Task: estimate the optB88-vdW result for BaAg2Al3 (P6/mmm).
Answer: density of states within about 0.2 eV of the Fermi energy 0.391 states/eV per atom

Q: What does DFT (LDA) give for AlCo₂Ge₂ (P-3m1) ((0001) biaxial strain, ε = +1%)?
A: The density of states within about 0.2 eV of the Fermi energy is 0.356 states/eV per atom, the strain energy is 2.291 meV/atom and the mean biaxial stress (tension positive) is 2.744 GPa.

Q: What does DFT-PBEsol give for ordered Y₂In₀.₅Al₀.₅ (P-6m2) (fixed Sc₄InAl cell)?
A: The density of states within about 0.2 eV of the Fermi energy is 1.339 states/eV per atom.

Q: What does SCAN give for ScS (scandium monosulphide) (P6₃/mmc)?
A: The density of states within about 0.2 eV of the Fermi energy is 0.542 states/eV per atom and the mean carrier speed at the Fermi energy is 4.335 10⁵ m/s.

Q: What does LAK give for AlNiCoTi (Pmmm)?
A: The density of states within about 0.2 eV of the Fermi energy is 0.769 states/eV per atom and the mean carrier speed at the Fermi energy is 3.197 10⁵ m/s.

Q: What does LAK give for Au₂AgSb₂Sn (P-4m2)?
A: The density of states within about 0.2 eV of the Fermi energy is 0.291 states/eV per atom.

Task: estimate the DFT-r2SCAN result for CuNiAs₂ (P-3m1).
Answer: density of states within about 0.2 eV of the Fermi energy 0.341 states/eV per atom and mean carrier speed at the Fermi energy 7.156 10⁵ m/s

Task: estimate the HISS result for L12 Pd₃V (uniaxial strain ∥ [111]: +2.25%, transverse dimensions constant) (remark: not the ground state).
Answer: density of states within about 0.2 eV of the Fermi energy 0.446 states/eV per atom, spin polarization near EF -56.25 % and largest local magnetic moment (spin contribution) 2.604 μB

Task: estimate the DFT-PBEsol result for Zr3MnO (Pm-3m) (-1% uniaxial strain along [110]).
Answer: density of states within about 0.2 eV of the Fermi energy 0.853 states/eV per atom, spin polarization near EF -17.51 %, largest local magnetic moment (spin contribution) 3.379 μB, strain energy 0.827 meV/atom and uniaxial tensile stress (negative in compression) -1.526 GPa

Task: estimate the DFT-PBEsol result for VS (vanadium(II) sulfide) (Pnma) (shear strain of +2.25% between the [001] and [100] directions).
Answer: density of states within about 0.2 eV of the Fermi energy 0.899 states/eV per atom, strain energy 3.075 meV/atom and shear stress τ 3.351 GPa

Q: What does HSEsol give for TiGe₂ (titanium digermanide) (I4/mmm)?
A: The density of states within about 0.2 eV of the Fermi energy is 0.695 states/eV per atom and the mean carrier speed at the Fermi energy is 5.374 10⁵ m/s.

Task: estimate the DFT-HSE06 result for In₂GaP₂Bi (Cm).
Answer: density of states within about 0.2 eV of the Fermi energy 0.016 states/eV per atom